Computed values

formation of [WO(O2)2(OH)2]²⁻ from [WO3(O2)]²⁻ and H2O2 in aqueous solution, ligand, in any protonation state: peroxide
functional: r2SCAN-D4/SMD//B3LYP-D4 with no outer waters
remark: not checked against measurements, and ωB97M-V/SMD's mean absolute error on binding constants is 8.1 log units
logarithm of the equilibrium constant (log_10 K) at 25 °C: 4.3

reaction of [NbOF2(OH)(H2O)2] with HF in water to give [NbOF3(H2O)2] and H2O
functional: r2SCAN-D4/SMD//B3LYP-D4 with no outer waters
remark: not checked against measurements, and ωB97M-V/SMD's mean absolute error on binding constants is 8.1 log units
logarithm of the equilibrium constant (log_10 K) at 25 °C: 7.2

aqueous ligand substitution [Si(H2SiO4)(OH)3]⁻ + H4SiO4 → [Si(H2SiO4)(H3SiO4)(OH)2]⁻ + H2O, ligand, in any protonation state: silicate
functional: LC-ωPBE-D3(BJ)/SMD//B3LYP-D4 with no outer waters
remark: not checked against measurements, and ωB97M-V/SMD's mean absolute error on binding constants is 8.1 log units
logarithm of the equilibrium constant (log_10 K) at 25 °C: 5.0

aqueous-phase complexation reaction NbO(OH)3(H2O)2 + C2H5NO2 ⇌ NbO(C2H4NO2)(OH)2(H2O) + 2 H2O, ligand, in any protonation state: glycinate
functional: LC-ωPBE-D3(BJ)/SMD//B3LYP-D4 with no outer waters
remark: not checked against measurements, and ωB97M-V/SMD's mean absolute error on binding constants is 8.1 log units
logarithm of the equilibrium constant (log_10 K) at 25 °C: 8.0

reaction [SnCl(OH)5]²⁻ + Cl⁻ + H⁺ ⇌ [SnCl2(OH)4]²⁻ + H2O in aqueous solution
functional: r2SCAN-D4/SMD//B3LYP-D4 with no outer waters and a literature proton hydration energy
remark: not checked against measurements, and ωB97M-V/SMD's mean absolute error on binding constants is 8.1 log units
logarithm of the equilibrium constant (log_10 K) at 25 °C: 14.1

the aqueous equilibrium [VO2(OH)2]⁻ + C3H4O4 ⇌ [VO2(C3H2O4)(H2O)]⁻ + H2O, ligand, in any protonation state: malonate
functional: ωB97M-V/SMD//B3LYP-D4 with 12 explicit outer waters
remark: not checked against measurements, and ωB97M-V/SMD's mean absolute error on binding constants is 1.8 log units
logarithm of the equilibrium constant (log_10 K) at 25 °C: 2.7
standard Gibbs free energy change for the reaction at 25 °C: -15.2 kJ mol⁻¹

aqueous ligand substitution [MoO3(OH)]⁻ + C6H8O7 → [MoO2(C6H6O7)(OH)]⁻ + H2O, ligand, in any protonation state: citrate
functional: ωB97M-V/SMD//B3LYP-D4 with 12 explicit outer waters
remark: not checked against measurements, and ωB97M-V/SMD's mean absolute error on binding constants is 1.8 log units
logarithm of the equilibrium constant (log_10 K) at 25 °C: 6.2
standard Gibbs free energy change for the reaction at 25 °C: -35.6 kJ mol⁻¹

aqueous-phase complexation reaction Zr(OH)4(H2O)2 + C2H5NO2 ⇌ Zr(C2H4NO2)(OH)3(H2O) + 2 H2O, ligand, in any protonation state: glycinate
functional: r2SCAN-D4/SMD//B3LYP-D4 with 12 explicit outer waters
remark: not checked against measurements, and ωB97M-V/SMD's mean absolute error on binding constants is 1.8 log units
logarithm of the equilibrium constant (log_10 K) at 25 °C: -0.4

aqueous equilibrium [SbF3(OH)]⁻ + HF ⇌ [SbF4(H2O)]⁻
functional: r2SCAN-D4/SMD//B3LYP-D4 with 12 explicit outer waters
remark: not checked against measurements, and ωB97M-V/SMD's mean absolute error on binding constants is 1.8 log units
logarithm of the equilibrium constant (log_10 K) at 25 °C: 5.7

ligand exchange [HfCl3(OH)(H2O)2] + Cl⁻ + H⁺ ⇌ [HfCl4(H2O)2] + H2O in water
functional: ωB97M-V/SMD//B3LYP-D4 with 12 explicit outer waters
remark: not checked against measurements, and ωB97M-V/SMD's mean absolute error on binding constants is 1.8 log units
logarithm of the equilibrium constant (log_10 K) at 25 °C: -2.0
standard Gibbs free energy change for the reaction at 25 °C: 11.4 kJ mol⁻¹

ligand exchange [WO2Cl(OH)(H2O)2] + Cl⁻ + H⁺ ⇌ [WO2Cl2(H2O)2] + H2O in water
functional: ωB97M-V/C-PCM//B3LYP-D4 with no outer waters and a literature proton hydration energy
remark: not checked against measurements, and ωB97M-V/SMD's mean absolute error on binding constants is 8.1 log units
logarithm of the equilibrium constant (log_10 K) at 25 °C: -2.8

ligand exchange [TiCl(OH)3(H2O)2] + Cl⁻ + H⁺ ⇌ [TiOCl2(H2O)3] + H2O in water
functional: PBE0-D3(BJ)/SMD//B3LYP-D4 with 12 explicit outer waters
remark: not checked against measurements, and ωB97M-V/SMD's mean absolute error on binding constants is 1.8 log units
logarithm of the equilibrium constant (log_10 K) at 25 °C: 1.0

aqueous-phase complexation reaction Zr(OH)4(H2O)2 + H2O2 ⇌ Zr(O2)(OH)2(H2O)2 + 2 H2O, ligand, in any protonation state: peroxide
functional: ωB97M-V/SMD//B3LYP-D4 with 12 explicit outer waters plus a DLPNO-CCSD(T) correction found without them
remark: not checked against measurements, and ωB97M-V/SMD's mean absolute error on binding constants is 1.8 log units
logarithm of the equilibrium constant (log_10 K) at 25 °C: 4.1

aqueous equilibrium [WO3(OH)]⁻ + C2H2O4 ⇌ [WO2(C2O4)(OH)(H2O)]⁻, ligand, in any protonation state: oxalate
functional: r2SCAN-D4/SMD//B3LYP-D4 with 12 explicit outer waters
remark: not checked against measurements, and ωB97M-V/SMD's mean absolute error on binding constants is 1.8 log units; a structure keeps a stray imaginary mode
logarithm of the equilibrium constant (log_10 K) at 25 °C: 10.2

the aqueous equilibrium [TeO(OH)5]⁻ + C2H4O2 ⇌ [TeO(C2H3O2)(OH)4]⁻ + H2O, ligand, in any protonation state: acetate
functional: PBE0-D3(BJ)/SMD//B3LYP-D4 with no outer waters
remark: not checked against measurements, and ωB97M-V/SMD's mean absolute error on binding constants is 8.1 log units
logarithm of the equilibrium constant (log_10 K) at 25 °C: -0.3

the aqueous equilibrium [Hf(OH)4(H2O)2] + H4SiO4 ⇌ [Hf(H3SiO4)(OH)3(H2O)2] + H2O, ligand, in any protonation state: silicate
functional: DLPNO-CCSD(T)/CBS//B3LYP-D4 plus ωB97M-V/SMD solvation with no outer waters
remark: not checked against measurements, and ωB97M-V/SMD's mean absolute error on binding constants is 8.1 log units
logarithm of the equilibrium constant (log_10 K) at 25 °C: 4.1